Simulation summary

dirubidium tungstate [C2/m], self-trapped electron polaron by DFT (r2SCAN) -> trapping energy 0.80 eV, level below conduction band 2.32 eV, distortion energy 1.52 eV, hopping barrier 0.46 eV
CaIr2P2 [P3221], self-trapped hole by DFT (r2SCAN) (remark: no self-trapped carrier was found) -> trapping energy 0.00 eV
stannite-type CZGeS, small hole polaron by DFT (r2SCAN) (remark: no self-trapped carrier was found) -> trapping energy 0.00 eV
ordered MgSe0.75S0.25 [Pmn21], self-trapped electron polaron by r2SCAN+rVV10 (remark: no self-trapped carrier was found) -> trapping energy 0.00 eV
ordered Mg0.75Zn0.25O [P4/mmm], self-trapped electron polaron by DFT (r2SCAN) (remark: no self-trapped carrier was found) -> trapping energy 0.00 eV
Cs2RbGe2Br7 [C2/m], self-trapped electron by r2SCAN+rVV10 (remark: no self-trapped carrier was found) -> trapping energy 0.00 eV
cubic ceric oxide, self-trapped electron polaron by DFT (r2SCAN) -> trapping energy 0.26 eV, level below conduction band 0.69 eV, distortion energy 0.43 eV, hopping barrier 0.10 eV
V2O5 [C2/m], self-trapped hole by r2SCAN+rVV10 -> trapping energy 0.32 eV, level above valence band 1.04 eV, distortion energy 0.72 eV, hopping barrier 0.08 eV